Zr3Ta2Al in Cmmm by r2SCAN → mass per unit volume 9.070 g/cm3, mean distance to the closest neighbouring atom 2.973 Å, a 4.438 Å, lattice parameter b 13.85 Å, c 3.948 Å, mean bond length at the Ta site for 8-fold coordination 3.001 Å
Nb in Fddd, +1.5% biaxial strain in the (010) plane, other dimensions held by PET-OMAD-S (machine-learned potential) (remark: without LO-TO splitting) → highest phonon wavenumber at q = 0 (without LO–TO splitting) 195 cm-1